Computed values

According to r2SCAN+D3(BJ), alpha-As2Te3 has a mean interlayer distance of 7.251 Å.